With HSE06 hybrid DFT, we obtain for Y6TeO12 (space group R-3) an n-type Fermi surface complexity factor N$_{v}$*K* from HSE06 of 0.9, a smallest principal electron effective mass (HSE06) of 0.77 mₑ, a maximum eigenvalue of the electron effective mass tensor at the HSE06 level of 1.08 mₑ, a minimum vertical separation between the two lowest conduction bands near the CBM (HSE06) of 1.85 eV, an assured electron complexity factor (HSE06) of 0.9 and an assured electron density-of-states effective mass (HSE06) of 0.81 mₑ.
Calculations on Ga$_{4}$Sr$_{3}$O$_{9}$ (space group P$\bar{1}$, triclinic) with HSE06 hybrid DFT yield an n-type Fermi surface complexity factor N$_{v}$*K* from HSE06 of 1, a smallest principal electron effective mass (HSE06) of 0.37 mₑ, a maximum eigenvalue of the electron effective mass tensor at the HSE06 level of 0.40 mₑ, a minimum vertical separation between the two lowest conduction bands near the CBM (HSE06) of 1.98 eV, an assured electron complexity factor (HSE06) of 1 and an assured electron density-of-states effective mass (HSE06) of 0.39 mₑ.
Calculations on HfW$_{2}$O$_{8}$ (hafnium tungstate) (space group C2/c, monoclinic) with HSE06 hybrid DFT yield an n-type Fermi surface complexity factor N$_{v}$*K* from HSE06 of 1, a smallest principal electron effective mass (HSE06) of 0.99 mₑ, a maximum eigenvalue of the electron effective mass tensor at the HSE06 level of 2.41 mₑ, a minimum vertical separation between the two lowest conduction bands near the CBM (HSE06) of 0.19 eV, an assured electron complexity factor (HSE06) of 1 and an assured electron density-of-states effective mass (HSE06) of 1.58 mₑ.
With HSE06 hybrid DFT, we obtain for clinopyroxene CaZnGe2O6 (space group C2/c) an n-type Fermi surface complexity factor N$_{v}$*K* from HSE06 of 1, a smallest principal electron effective mass (HSE06) of 0.36 mₑ, a maximum eigenvalue of the electron effective mass tensor at the HSE06 level of 0.39 mₑ, a minimum vertical separation between the two lowest conduction bands near the CBM (HSE06) of 2.39 eV, an assured electron complexity factor (HSE06) of 1 and an assured electron density-of-states effective mass (HSE06) of 0.36 mₑ.
Calculations on BeZnO$_{2}$ (space group Pna2$_{1}$, orthorhombic) with HSE06 hybrid DFT yield an n-type Fermi surface complexity factor N$_{v}$*K* from HSE06 of 1, a smallest principal electron effective mass (HSE06) of 0.39 mₑ, a maximum eigenvalue of the electron effective mass tensor at the HSE06 level of 0.44 mₑ, an assured electron complexity factor (HSE06) of 1, an assured electron density-of-states effective mass (HSE06) of 0.40 mₑ and a min[E$_{CB2}$(k) − E$_{CB1}$(k)] for k near the CBM (HSE06, up to 5 eV) of 3.53 eV.
Calculations on GaScO$_{3}$ (space group C2/m, monoclinic) with HSE06 hybrid DFT yield an n-type Fermi surface complexity factor N$_{v}$*K* from HSE06 of 1, a smallest principal electron effective mass (HSE06) of 0.39 mₑ, a maximum eigenvalue of the electron effective mass tensor at the HSE06 level of 0.55 mₑ, a minimum vertical separation between the two lowest conduction bands near the CBM (HSE06) of 0.68 eV, an assured electron complexity factor (HSE06) of 1 and an assured electron density-of-states effective mass (HSE06) of 0.45 mₑ.
With HSE06 hybrid DFT, we obtain for Ti$_{3}$GeO$_{8}$ (space group Immm, orthorhombic) an n-type Fermi surface complexity factor N$_{v}$*K* from HSE06 of 1.7, a smallest principal electron effective mass (HSE06) of 0.65 mₑ, a maximum eigenvalue of the electron effective mass tensor at the HSE06 level of 6.53 mₑ, a minimum vertical separation between the two lowest conduction bands near the CBM (HSE06) of 0.48 eV, an assured electron complexity factor (HSE06) of 1.7 and an assured electron density-of-states effective mass (HSE06) of 1.41 mₑ.
With HSE06 hybrid DFT, we obtain for double perovskite MgLa$_{2}$GeO$_{6}$ an n-type Fermi surface complexity factor N$_{v}$*K* from HSE06 of 1.6, a smallest principal electron effective mass (HSE06) of 1.16 mₑ, a maximum eigenvalue of the electron effective mass tensor at the HSE06 level of 1.18 mₑ, a minimum vertical separation between the two lowest conduction bands near the CBM (HSE06) of 0.02 eV, an assured electron complexity factor (HSE06) of 1.6 and an assured electron density-of-states effective mass (HSE06) of 1.59 mₑ.
Calculations on zinc aluminate spinel with HSE06 hybrid DFT yield an n-type Fermi surface complexity factor N$_{v}$*K* from HSE06 of 1, a smallest principal electron effective mass (HSE06) of 0.38 mₑ, a maximum eigenvalue of the electron effective mass tensor at the HSE06 level of 0.38 mₑ, an assured electron complexity factor (HSE06) of 1, an assured electron density-of-states effective mass (HSE06) of 0.37 mₑ and a min[E$_{CB2}$(k) − E$_{CB1}$(k)] for k near the CBM (HSE06, up to 5 eV) of 3.40 eV.
With HSE06 hybrid DFT, we obtain for Ga$_{4}$In$_{2}$O$_{9}$ (space group P$\bar{3}$c1, trigonal) an n-type Fermi surface complexity factor N$_{v}$*K* from HSE06 of 1, a smallest principal electron effective mass (HSE06) of 0.24 mₑ, a maximum eigenvalue of the electron effective mass tensor at the HSE06 level of 0.24 mₑ, a minimum vertical separation between the two lowest conduction bands near the CBM (HSE06) of 1.43 eV, an assured electron complexity factor (HSE06) of 1 and an assured electron density-of-states effective mass (HSE06) of 0.24 mₑ.
With HSE06 hybrid DFT, we obtain for Sr$_{2}$O$_{2}$F$_{2}$ (space group C2/m, monoclinic) an n-type Fermi surface complexity factor N$_{v}$*K* from HSE06 of 2.9, a smallest principal electron effective mass (HSE06) of 0.55 mₑ, a maximum eigenvalue of the electron effective mass tensor at the HSE06 level of 2.81 mₑ, a minimum vertical separation between the two lowest conduction bands near the CBM (HSE06) of 1 eV, an assured electron complexity factor (HSE06) of 1.1 and an assured electron density-of-states effective mass (HSE06) of 0.83 mₑ.
With HSE06 hybrid DFT, we obtain for Hf$_{2}$Ba$_{3}$O$_{7}$ (space group I4/mmm, tetragonal) an n-type Fermi surface complexity factor N$_{v}$*K* from HSE06 of 2, a smallest principal electron effective mass (HSE06) of 0.47 mₑ, a maximum eigenvalue of the electron effective mass tensor at the HSE06 level of 5.44 mₑ, a minimum vertical separation between the two lowest conduction bands near the CBM (HSE06) of 0.03 eV, an assured electron complexity factor (HSE06) of 2 and an assured electron density-of-states effective mass (HSE06) of 1.06 mₑ.
With HSE06 hybrid DFT, we obtain for RhBO$_{3}$ (space group R$\bar{3}$c, rhombohedral) an n-type Fermi surface complexity factor N$_{v}$*K* from HSE06 of 3.5, a smallest principal electron effective mass (HSE06) of 1.50 mₑ, a maximum eigenvalue of the electron effective mass tensor at the HSE06 level of 1.80 mₑ, a minimum vertical separation between the two lowest conduction bands near the CBM (HSE06) of 0.65 eV, an assured electron complexity factor (HSE06) of 3.5 and an assured electron density-of-states effective mass (HSE06) of 3.65 mₑ.
With HSE06 hybrid DFT, we obtain for ZnMg$_{2}$O$_{3}$ (space group P$\bar{3}$m1, trigonal) an n-type Fermi surface complexity factor N$_{v}$*K* from HSE06 of 1, a smallest principal electron effective mass (HSE06) of 0.34 mₑ, a maximum eigenvalue of the electron effective mass tensor at the HSE06 level of 0.34 mₑ, an assured electron complexity factor (HSE06) of 1, an assured electron density-of-states effective mass (HSE06) of 0.33 mₑ and a min[E$_{CB2}$(k) − E$_{CB1}$(k)] for k near the CBM (HSE06, up to 5 eV) of 3.22 eV.
Calculations on Mg$_{2}$Pb$_{3}$O$_{8}$ (space group P6$_{3}$mc, hexagonal) with HSE06 hybrid DFT yield an n-type Fermi surface complexity factor N$_{v}$*K* from HSE06 of 1, a smallest principal electron effective mass (HSE06) of 0.26 mₑ, a maximum eigenvalue of the electron effective mass tensor at the HSE06 level of 0.31 mₑ, a minimum vertical separation between the two lowest conduction bands near the CBM (HSE06) of 1.6 eV, an assured electron complexity factor (HSE06) of 1 and an assured electron density-of-states effective mass (HSE06) of 0.27 mₑ.
With HSE06 hybrid DFT, we obtain for WTl$_{6}$O$_{12}$ (space group R$\bar{3}$, rhombohedral) an n-type Fermi surface complexity factor N$_{v}$*K* from HSE06 of 1, a smallest principal electron effective mass (HSE06) of 0.19 mₑ, a maximum eigenvalue of the electron effective mass tensor at the HSE06 level of 0.20 mₑ, a minimum vertical separation between the two lowest conduction bands near the CBM (HSE06) of 2.73 eV, an assured electron complexity factor (HSE06) of 1 and an assured electron density-of-states effective mass (HSE06) of 0.19 mₑ.
Calculations on CaB$_{2}$C$_{6}$ (space group Fmm2, orthorhombic) with HSE06 hybrid DFT yield an n-type Fermi surface complexity factor N$_{v}$*K* from HSE06 of 3, a smallest principal electron effective mass (HSE06) of 0.19 mₑ, a maximum eigenvalue of the electron effective mass tensor at the HSE06 level of 1.32 mₑ, a minimum vertical separation between the two lowest conduction bands near the CBM (HSE06) of 0.41 eV, an assured electron complexity factor (HSE06) of 3 and an assured electron density-of-states effective mass (HSE06) of 0.54 mₑ.
Calculations on InNbO4 (space group P2/c) with HSE06 hybrid DFT yield an n-type Fermi surface complexity factor N$_{v}$*K* from HSE06 of 2.2, a smallest principal electron effective mass (HSE06) of 0.95 mₑ, a maximum eigenvalue of the electron effective mass tensor at the HSE06 level of 1.73 mₑ, a minimum vertical separation between the two lowest conduction bands near the CBM (HSE06) of 0.10 eV, an assured electron complexity factor (HSE06) of 2 and an assured electron density-of-states effective mass (HSE06) of 1.99 mₑ.
Calculations on orthorhombic LaInO3 (space group Pnma) with HSE06 hybrid DFT yield an n-type Fermi surface complexity factor N$_{v}$*K* from HSE06 of 1, a smallest principal electron effective mass (HSE06) of 0.39 mₑ, a maximum eigenvalue of the electron effective mass tensor at the HSE06 level of 0.47 mₑ, a minimum vertical separation between the two lowest conduction bands near the CBM (HSE06) of 2.13 eV, an assured electron complexity factor (HSE06) of 1 and an assured electron density-of-states effective mass (HSE06) of 0.44 mₑ.
Calculations on TaSb3O7 (space group C2221) with HSE06 hybrid DFT yield an n-type Fermi surface complexity factor N$_{v}$*K* from HSE06 of 1.2, a smallest principal electron effective mass (HSE06) of 0.46 mₑ, a maximum eigenvalue of the electron effective mass tensor at the HSE06 level of 1.90 mₑ, a minimum vertical separation between the two lowest conduction bands near the CBM (HSE06) of 0.55 eV, an assured electron complexity factor (HSE06) of 1.2 and an assured electron density-of-states effective mass (HSE06) of 0.80 mₑ.
With HSE06 hybrid DFT, we obtain for pyroxene-type GaBiO$_{3}$ an n-type Fermi surface complexity factor N$_{v}$*K* from HSE06 of 1, a smallest principal electron effective mass (HSE06) of 0.36 mₑ, a maximum eigenvalue of the electron effective mass tensor at the HSE06 level of 0.43 mₑ, a minimum vertical separation between the two lowest conduction bands near the CBM (HSE06) of 1.46 eV, an assured electron complexity factor (HSE06) of 1 and an assured electron density-of-states effective mass (HSE06) of 0.38 mₑ.
Calculations on monoclinic hafnium molybdate (space group C2/c, monoclinic) with HSE06 hybrid DFT yield an n-type Fermi surface complexity factor N$_{v}$*K* from HSE06 of 1, a smallest principal electron effective mass (HSE06) of 1.06 mₑ, a maximum eigenvalue of the electron effective mass tensor at the HSE06 level of 2.14 mₑ, a minimum vertical separation between the two lowest conduction bands near the CBM (HSE06) of 0.28 eV, an assured electron complexity factor (HSE06) of 1 and an assured electron density-of-states effective mass (HSE06) of 1.59 mₑ.
Calculations on GaGeO$_{3}$ (space group P$\bar{3}$1m, trigonal) with HSE06 hybrid DFT yield an n-type Fermi surface complexity factor N$_{v}$*K* from HSE06 of 1, a smallest principal electron effective mass (HSE06) of 0.25 mₑ, a maximum eigenvalue of the electron effective mass tensor at the HSE06 level of 0.34 mₑ, an assured electron complexity factor (HSE06) of 1, an assured electron density-of-states effective mass (HSE06) of 0.30 mₑ and a min[E$_{CB2}$(k) − E$_{CB1}$(k)] for k near the CBM (HSE06, up to 5 eV) of 3.16 eV.
With HSE06 hybrid DFT, we obtain for olivine-type MgCaGeO$_{4}$ an n-type Fermi surface complexity factor N$_{v}$*K* from HSE06 of 1, a smallest principal electron effective mass (HSE06) of 0.40 mₑ, a maximum eigenvalue of the electron effective mass tensor at the HSE06 level of 0.46 mₑ, a minimum vertical separation between the two lowest conduction bands near the CBM (HSE06) of 1.2 eV, an assured electron complexity factor (HSE06) of 1 and an assured electron density-of-states effective mass (HSE06) of 0.43 mₑ.
With HSE06 hybrid DFT, we obtain for PtZnNd$_{2}$O$_{6}$ (space group P2$_{1}$/c, monoclinic) (remark: without spin-orbit coupling) an n-type Fermi surface complexity factor N$_{v}$*K* from HSE06 of 2, a smallest principal electron effective mass (HSE06) of 1.05 mₑ, a maximum eigenvalue of the electron effective mass tensor at the HSE06 level of 1.59 mₑ, a minimum vertical separation between the two lowest conduction bands near the CBM (HSE06) of 0.00 eV, an assured electron complexity factor (HSE06) of 2 and an assured electron density-of-states effective mass (HSE06) of 1.95 mₑ.
With HSE06 hybrid DFT, we obtain for monoclinic indium germanate an n-type Fermi surface complexity factor N$_{v}$*K* from HSE06 of 1, a smallest principal electron effective mass (HSE06) of 0.27 mₑ, a maximum eigenvalue of the electron effective mass tensor at the HSE06 level of 0.30 mₑ, an assured electron complexity factor (HSE06) of 1, an assured electron density-of-states effective mass (HSE06) of 0.28 mₑ and a min[E$_{CB2}$(k) − E$_{CB1}$(k)] for k near the CBM (HSE06, up to 5 eV) of 4.62 eV.
Calculations on Mg2Ga2O5 (space group R3m) with HSE06 hybrid DFT yield an n-type Fermi surface complexity factor N$_{v}$*K* from HSE06 of 1, a smallest principal electron effective mass (HSE06) of 0.28 mₑ, a maximum eigenvalue of the electron effective mass tensor at the HSE06 level of 0.35 mₑ, a minimum vertical separation between the two lowest conduction bands near the CBM (HSE06) of 1.58 eV, an assured electron complexity factor (HSE06) of 1 and an assured electron density-of-states effective mass (HSE06) of 0.30 mₑ.
With HSE06 hybrid DFT, we obtain for In$_{8}$Ba$_{8}$O$_{19}$ (space group Cm, monoclinic) an n-type Fermi surface complexity factor N$_{v}$*K* from HSE06 of 1, a smallest principal electron effective mass (HSE06) of 0.37 mₑ, a maximum eigenvalue of the electron effective mass tensor at the HSE06 level of 0.72 mₑ, a minimum vertical separation between the two lowest conduction bands near the CBM (HSE06) of 0.88 eV, an assured electron complexity factor (HSE06) of 1 and an assured electron density-of-states effective mass (HSE06) of 0.54 mₑ.
Calculations on ZnSb2O6 (space group P42/mnm) with HSE06 hybrid DFT yield an n-type Fermi surface complexity factor N$_{v}$*K* from HSE06 of 1, a smallest principal electron effective mass (HSE06) of 0.23 mₑ, a maximum eigenvalue of the electron effective mass tensor at the HSE06 level of 0.28 mₑ, a minimum vertical separation between the two lowest conduction bands near the CBM (HSE06) of 2.47 eV, an assured electron complexity factor (HSE06) of 1 and an assured electron density-of-states effective mass (HSE06) of 0.26 mₑ.